rev-vdW-DF2 run on clean Cu₂O(111), ordered monolayer of the phosphonic acid C4H11O3P (R-PO(OH)2 → RPO3H* + H*, R = butyl, H* on a surface anion), 4.84 molecules per nm², 3 per cell (remark: a non-stoichiometric surface may be more stable; not every molecule is bonded to the surface; protons moved, so the layer isn't quite the equation's product; includes a rearrangement of the surface) finished: mean number of adsorbate–substrate bonds = 0.67 per molecule
rev-vdW-DF2 run on pristine Mo(110), ordered monolayer of the thiol C6HF5S (R-SH → RS* + ½ H2, R = pentafluorophenyl), 4.09 molecules per nm², 2 per cell finished: mean number of adsorbate–substrate bonds = 3 per molecule, average adsorbate–substrate bond length d(S–Mo) = 2.46 angstrom
rev-vdW-DF2 run on pristine Ag(111), ordered monolayer of the sulfonic acid C6H6O3S (R-SO3H → RSO3* + ½ H2, R = phenyl), 3.47 molecules per nm², 1 per cell finished: mean number of adsorbate–substrate bonds = 3 per molecule, average adsorbate–substrate bond length d(O–Ag) = 2.35 angstrom
rev-vdW-DF2 run on pristine Cu(100), ordered monolayer of the thiol C7H8S (R-SH → RS* + ½ H2, R = benzyl), 4.51 molecules per nm², 2 per cell (remark: without the metal adatoms that real thiolates bind) finished: mean number of adsorbate–substrate bonds = 4 per molecule, average adsorbate–substrate bond length d(S–Cu) = 2.41 angstrom
rev-vdW-DF2 run on OH-terminated α-Al₂O₃(0001) with a bridging OH density of 15.3 nm⁻², ordered monolayer of the silanetriol C6H3F5O3Si (O-H* + R-Si(OH)3 → O-Si(OH)2R* + H2O, R = pentafluorophenyl), 2.56 molecules per nm², 1 per cell (remark: the silanes aren't cross-linked) finished: mean number of adsorbate–substrate bonds = 1 per molecule, molecule–substrate bond length d(Si–O) = 1.66 angstrom